Simulation summary

Crystal & Space group & Case & Functional & Average DOS within approximately ±0.2 eV of the Fermi level [states/eV per atom] \\
\hline
MgSc2V2Cd & Cmmm & +2.4% biaxial strain in the (001) plane, other dimensions held & WC & 0.669 \\